First-principles data

Compound  Space group  Method  Theoretical band gap [eV]
CsKAu2Cl6  I-4m2  r2SCAN+rVV10  0.4